niccolite (nickel monoarsenide); GGA-PBEsol (remark: doubtful); average v_F: 5.439 10⁵ m/s
scandium trialuminide (ScAl3) (space group No. 221), in the RhAl3 lattice; PW91 (remark: doubtful); average v_F: 8.535 10⁵ m/s
PtAg (space group No. 164), in the AgAl lattice; rSCAN (remark: doubtful); average v_F: 4.234 10⁵ m/s
D022 vanadium trialuminide (space group No. 139), biaxial ε_∥ = +3%, (001) plane; r²SCAN; average v_F: 2.183 10⁵ m/s; strain-induced change in total energy: 24.44 meV atom⁻¹; mean in-plane stress σ_∥ (positive = tensile): 8.475 GPa
TaGa3 (space group I4/mmm); GGA-PBEsol (remark: doubtful); average v_F: 3.750 10⁵ m/s; directionally averaged bare plasma frequency: 2.637 eV
L1₁-ordered CuPt, biaxial ε_∥ = +1%, (0001) plane; GGA-PBEsol; average v_F: 7.122 10⁵ m/s; directionally averaged bare plasma frequency: 6.845 eV; Drude plasma frequency for light polarized in the basal plane: 7.667 eV; c-axis Drude plasma frequency: 4.797 eV; directionally averaged resistivity–mean free path product: 8.431 10⁻¹⁶ Ω m²; ab-plane ρ × λ: 6.820 10⁻¹⁶ Ω m²
AuCu3-type In3Y (space group No. 221), biaxial ε_∥ = -4.5%, (001) plane; r²SCAN (remark: doubtful); average v_F: 6.712 10⁵ m/s
L12 Al3Lu (space group No. 221); PW91 (remark: doubtful); average v_F: 7.534 10⁵ m/s
hcp cadmium metal, biaxial ε_∥ = -1.5%, (10-10) plane; GGA-PBEsol; average v_F: 13.31 10⁵ m/s; directionally averaged bare plasma frequency: 8.239 eV; directionally averaged resistivity–mean free path product: 10.93 10⁻¹⁶ Ω m²; mean in-plane stress σ_∥ (positive = tensile): -2.046 GPa
L12 yttrium trialuminide; GGA-PBEsol; average v_F: 7.886 10⁵ m/s; G_Hill: 65.41 GPa; Young's modulus (Voigt–Reuss–Hill average): 154.6 GPa; C11: 164.5 GPa; C12: 39.13 GPa; C44: 67.28 GPa
α′-InAg3 (space group No. 221); GGA-PBEsol; average v_F: 12.21 10⁵ m/s; directionally averaged bare plasma frequency: 8.450 eV; directionally averaged resistivity–mean free path product: 9.006 10⁻¹⁶ Ω m²
MoNi (space group No. 221); optB88-vdW (remark: doubtful); average v_F: 3.192 10⁵ m/s
SnAg3 (space group No. 221); r²SCAN+D3(BJ) (remark: doubtful); average v_F: 12.31 10⁵ m/s
AuCu3-type ScIn3 (space group Pm-3m); WC (remark: doubtful); average v_F: 5.959 10⁵ m/s
AlIn (space group No. 227); LDA (remark: doubtful); average v_F: 12.31 10⁵ m/s
AlAu2Hf (space group No. 225); LDA (remark: doubtful); average v_F: 7.974 10⁵ m/s
B2 AlIr; optB86b-vdW; average v_F: 4.397 10⁵ m/s; directionally averaged bare plasma frequency: 4.408 eV; directionally averaged resistivity–mean free path product: 22.77 10⁻¹⁶ Ω m²
hcp rhenium (space group No. 194); GGA-PBEsol (remark: doubtful); average v_F: 5.163 10⁵ m/s
hexagonal close-packed titanium, -2.4% (0001) biaxial strain, out-of-plane dimension fixed; r²SCAN (remark: doubtful); average v_F: 3.033 10⁵ m/s
CsCl-type MgPd (space group Pm-3m), +1% biaxial strain in the (001) plane; GGA-PBEsol (remark: doubtful); average v_F: 6.642 10⁵ m/s; strain-induced change in total energy: -3.192 meV atom⁻¹
Cu2CoTi (space group No. 99); LDA (VWN); average v_F: 2.867 10⁵ m/s
SiPt (space group No. 51); GGA-PBE (remark: doubtful); average v_F: 6.313 10⁵ m/s
Al2CuRh (space group No. 156), in the AgCuAl2 lattice; optB88-vdW; average v_F: 5.256 10⁵ m/s
B2 OsTi (space group No. 221), in the TiMo lattice; r²SCAN (remark: doubtful); average v_F: 5.698 10⁵ m/s